DFT results

Q: What does r2SCAN give for an O atom (bonded to 2 Ga and 2 Zn; 3.73 Å from the defect) at an O vacancy holding one H (charge -1; as H on metal; the missing O was bonded to 3 Ga; nearest metals Ga at 1.6 Å, Ga at 1.8 Å, Ga at 2.1 Å, Ga at 3.4 Å and Ga at 3.6 Å) in a-In–Ga–Zn–O with cation ratio In:Ga:Zn = 1:3:2 (remark: not checked against measurements; a learned potential made the glass; metals trap two of the electrons, and in HSE06 such forms are almost never as stable as charge +1; without the cell's charged background, about 0.2 eV higher per unit of positive charge; with the core hole its sign may differ)?
A: The O 1s XPS binding energy shift (initial-state approximation) referenced to the mean of all O sites in the defect-free film is 0.09 eV and the initial-state O 1s core-level binding energy shift relative to the same atom in the defect-free structure is -0.09 eV.

Task: estimate the r2SCAN result for an O atom (bonded to 1 In, 1 Ga and 1 Zn; 3.06 Å from the defect) at an O vacancy holding one H (charge -1; as H on metal; the missing O was bonded to 3 In and 1 Ga; nearest metals In at 1.6 Å, In at 1.8 Å, In at 2.2 Å, Zn at 3.5 Å and Ga at 3.6 Å) in non-crystalline InGaZnO4 (remark: not checked against measurements; a learned potential made the glass; metals trap two of the electrons, and in HSE06 such forms are almost never as stable as charge +1; without the cell's charged background, about 0.2 eV higher per unit of positive charge; with the core hole its sign may differ).
Answer: O 1s XPS binding energy shift (initial-state approximation) referenced to the mean of all O sites in the defect-free film -0.04 eV and initial-state O 1s core-level binding energy shift relative to the same atom in the defect-free structure 0.15 eV

Task: estimate the r2SCAN result for an O atom (bonded to 3 Ga; 2.85 Å from the defect) at an O vacancy (charge 0; the missing O was bonded to 4 Ga; nearest metals Ga at 1.8 Å, Ga at 2.1 Å, Ga at 2.3 Å, Ga at 2.3 Å and Ga at 3.2 Å) in amorphous In-Ga oxide (In:Ga = 1:2) (remark: not checked against measurements; a learned potential made the glass; with the core hole its sign may differ).
Answer: O 1s XPS binding energy shift (initial-state approximation) referenced to the mean of all O sites in the defect-free film 0.34 eV and initial-state O 1s core-level binding energy shift relative to the same atom in the defect-free structure 0.30 eV

Task: estimate the r2SCAN result for an O atom (bonded to 3 In and 1 Zn; 3.33 Å from the defect) at an O vacancy holding one H (charge +1; as H on metal; the missing O was bonded to 3 In and 1 Zn; nearest metals Zn at 1.8 Å, In at 2.1 Å, In at 2.5 Å, In at 2.6 Å and Zn at 3.6 Å) in a-In–Ga–Zn–O with cation ratio In:Ga:Zn = 3:1:2 (remark: not checked against measurements; a learned potential made the glass; without the cell's charged background, about 0.2 eV higher per unit of positive charge; with the core hole its sign may differ).
Answer: O 1s XPS binding energy shift (initial-state approximation) referenced to the mean of all O sites in the defect-free film 0.19 eV and initial-state O 1s core-level binding energy shift relative to the same atom in the defect-free structure -0.06 eV

Q: What does r2SCAN give for an O atom (bonded to 2 In and 2 Zn; 3.92 Å from the defect) at an O vacancy (charge 0; the missing O was bonded to 2 In and 2 Zn; nearest metals In at 1.7 Å, Zn at 2.2 Å, In at 2.4 Å, Zn at 2.6 Å and Zn at 3.3 Å) in indium zinc oxide (amorphous, 2 In per 1 Zn) (remark: not checked against measurements; a learned potential made the glass; with the core hole its sign may differ)?
A: The O 1s XPS binding energy shift (initial-state approximation) referenced to the mean of all O sites in the defect-free film is 0.57 eV and the initial-state O 1s core-level binding energy shift relative to the same atom in the defect-free structure is 0.32 eV.

Task: estimate the r2SCAN result for an O atom (bonded to 3 Zn; to 4 Zn without the defect; 1.62 Å from the defect) at an O vacancy holding two H (charge +2; as one H on metal and a hydroxyl; the missing O was bonded to 1 In and 3 Zn; nearest metals Zn at 1.9 Å, Zn at 1.9 Å, In at 2.4 Å, Zn at 2.5 Å and Zn at 3.0 Å) in amorphous In-Zn oxide (In:Zn = 1:3) (remark: not checked against measurements; a learned potential made the glass; without the cell's charged background, about 0.2 eV higher per unit of positive charge; with the core hole its sign may differ).
Answer: O 1s XPS binding energy shift (initial-state approximation) referenced to the mean of all O sites in the defect-free film -0.10 eV and initial-state O 1s core-level binding energy shift relative to the same atom in the defect-free structure -0.03 eV

Q: What does r2SCAN give for an O atom (bonded to 4 Zn; 2.54 Å from the defect) at interstitial H (charge -1; as H on metal; nearest metals In at 1.8 Å, Zn at 2.3 Å, In at 2.8 Å, Zn at 3.0 Å and Zn at 3.1 Å) in amorphous In-Ga-Zn oxide (In:Ga:Zn = 4:2:3) (remark: not checked against measurements; a learned potential made the glass; usually not the lowest form at this charge; without the cell's charged background, about 0.2 eV higher per unit of positive charge; with the core hole its sign may differ)?
A: The O 1s XPS binding energy shift (initial-state approximation) referenced to the mean of all O sites in the defect-free film is -0.35 eV and the initial-state O 1s core-level binding energy shift relative to the same atom in the defect-free structure is 0.03 eV.

Q: What does r2SCAN give for an O atom (bonded to 3 In; 3.11 Å from the defect) at an O vacancy holding one H (charge +1; as H on metal; the missing O was bonded to 3 In; nearest metals In at 2.1 Å, In at 2.3 Å, In at 2.5 Å, In at 3.1 Å and In at 3.2 Å) in indium zinc oxide (amorphous, 5 In per 1 Zn) (remark: not checked against measurements; a learned potential made the glass; without the cell's charged background, about 0.2 eV higher per unit of positive charge; with the core hole its sign may differ)?
A: The O 1s XPS binding energy shift (initial-state approximation) referenced to the mean of all O sites in the defect-free film is -0.22 eV and the initial-state O 1s core-level binding energy shift relative to the same atom in the defect-free structure is 0.16 eV.

Q: What does r2SCAN give for an O atom (bonded to 2 In and 1 Zn; to 2 In and 2 Zn without the defect; 3.33 Å from the defect) at an O vacancy (charge +2; the missing O was bonded to 1 In and 3 Zn; nearest metals Zn at 2.3 Å, Zn at 2.3 Å, Zn at 2.5 Å, In at 2.5 Å and Zn at 3.0 Å) in indium zinc oxide (amorphous, 1 In per 1 Zn) (remark: not checked against measurements; a learned potential made the glass; without the cell's charged background, about 0.2 eV higher per unit of positive charge; with the core hole its sign may differ)?
A: The O 1s XPS binding energy shift (initial-state approximation) referenced to the mean of all O sites in the defect-free film is -0.13 eV and the initial-state O 1s core-level binding energy shift relative to the same atom in the defect-free structure is 0.30 eV.

Task: estimate the r2SCAN result for an O atom (bonded to 4 Ga; to 3 Ga without the defect; 2.56 Å from the defect) at interstitial H (charge -1; as a hydroxyl; nearest metals Ga at 2.5 Å, Ga at 2.5 Å, Zn at 2.9 Å, Ga at 3.0 Å and Ga at 3.2 Å) in gallium zinc oxide (amorphous, 2 Ga per 1 Zn) (remark: not checked against measurements; a learned potential made the glass; metals trap two of the electrons, and in HSE06 such forms are almost never as stable as charge +1; includes a lasting rearrangement of the glass; without the cell's charged background, about 0.2 eV higher per unit of positive charge; with the core hole its sign may differ).
Answer: O 1s XPS binding energy shift (initial-state approximation) referenced to the mean of all O sites in the defect-free film 0.22 eV and initial-state O 1s core-level binding energy shift relative to the same atom in the defect-free structure -0.22 eV

Task: estimate the r2SCAN result for an O atom (bonded to 1 In and 2 Ga; 3.28 Å from the defect) at an O vacancy (charge +2; the missing O was bonded to 1 In, 1 Ga and 2 Zn; nearest metals Zn at 2.4 Å, In at 2.5 Å, Zn at 2.7 Å, Zn at 2.9 Å and Ga at 3.0 Å) in a-In–Ga–Zn–O with cation ratio In:Ga:Zn = 1:1:2 (remark: not checked against measurements; a learned potential made the glass; includes a lasting rearrangement of the glass; without the cell's charged background, about 0.2 eV higher per unit of positive charge; with the core hole its sign may differ).
Answer: O 1s XPS binding energy shift (initial-state approximation) referenced to the mean of all O sites in the defect-free film 1.00 eV and initial-state O 1s core-level binding energy shift relative to the same atom in the defect-free structure 0.21 eV

Q: What does r2SCAN give for an O atom (bonded to 2 In and 1 Ga; to 3 In and 1 Ga without the defect; 2.27 Å from the defect) at an O vacancy (charge 0; the missing O was bonded to 2 In and 1 Ga; nearest metals In at 1.7 Å, In at 1.8 Å, Ga at 2.2 Å, In at 3.6 Å and Zn at 3.8 Å) in amorphous In-Ga-Zn oxide (In:Ga:Zn = 10:1:1) (remark: not checked against measurements; a learned potential made the glass; it may ionize in a larger cell; with the core hole its sign may differ)?
A: The O 1s XPS binding energy shift (initial-state approximation) referenced to the mean of all O sites in the defect-free film is 0.40 eV and the initial-state O 1s core-level binding energy shift relative to the same atom in the defect-free structure is 0.24 eV.

Q: What does r2SCAN give for an O atom (bonded to 2 In, 1 Ga and 1 Zn; 3.64 Å from the defect) at interstitial H (charge +1; as a hydroxyl; nearest metals Ga at 2.4 Å, Ga at 2.5 Å, Ga at 2.8 Å, Ga at 2.8 Å and In at 3.2 Å) in amorphous In-Ga-Zn oxide (In:Ga:Zn = 2:3:1) (remark: not checked against measurements; a learned potential made the glass; without the cell's charged background, about 0.2 eV higher per unit of positive charge; with the core hole its sign may differ)?
A: The O 1s XPS binding energy shift (initial-state approximation) referenced to the mean of all O sites in the defect-free film is -0.03 eV and the initial-state O 1s core-level binding energy shift relative to the same atom in the defect-free structure is 0.02 eV.

Task: estimate the r2SCAN result for an O atom (bonded to 4 Zn; 3.81 Å from the defect) at interstitial H (charge -1; as a hydroxyl; nearest metals Ga at 2.3 Å, Zn at 2.4 Å, Ga at 2.7 Å, Ga at 2.8 Å and Zn at 2.9 Å) in gallium zinc oxide (amorphous, 1 Ga per 2 Zn) (remark: not checked against measurements; a learned potential made the glass; metals trap two of the electrons, and in HSE06 such forms are almost never as stable as charge +1; without the cell's charged background, about 0.2 eV higher per unit of positive charge; with the core hole its sign may differ).
Answer: O 1s XPS binding energy shift (initial-state approximation) referenced to the mean of all O sites in the defect-free film 0.41 eV and initial-state O 1s core-level binding energy shift relative to the same atom in the defect-free structure 0.28 eV

Q: What does r2SCAN give for an O atom (bonded to 2 In and 1 Ga; 3.50 Å from the defect) at an O vacancy holding one H (charge -1; as H on metal; the missing O was bonded to 3 In and 1 Ga; nearest metals Ga at 1.3 Å, In at 1.7 Å, In at 2.6 Å, In at 2.6 Å and In at 3.7 Å) in indium gallium oxide (amorphous, 3 In per 1 Ga) (remark: not checked against measurements; a learned potential made the glass; metals trap two of the electrons, and in HSE06 such forms are almost never as stable as charge +1; without the cell's charged background, about 0.2 eV higher per unit of positive charge; with the core hole its sign may differ)?
A: The O 1s XPS binding energy shift (initial-state approximation) referenced to the mean of all O sites in the defect-free film is -0.94 eV and the initial-state O 1s core-level binding energy shift relative to the same atom in the defect-free structure is -0.26 eV.

Task: estimate the r2SCAN result for an O atom (bonded to 2 In, 1 Ga and 1 Zn; 3.21 Å from the defect) at an O vacancy holding one H (charge +1; as H on metal; the missing O was bonded to 3 In and 1 Zn; nearest metals In at 1.9 Å, In at 2.5 Å, In at 2.5 Å, Zn at 2.6 Å and In at 3.3 Å) in a-In–Ga–Zn–O with cation ratio In:Ga:Zn = 5:1:3 (remark: not checked against measurements; a learned potential made the glass; includes a lasting rearrangement of the glass; without the cell's charged background, about 0.2 eV higher per unit of positive charge; with the core hole its sign may differ).
Answer: O 1s XPS binding energy shift (initial-state approximation) referenced to the mean of all O sites in the defect-free film 0.16 eV and initial-state O 1s core-level binding energy shift relative to the same atom in the defect-free structure -0.24 eV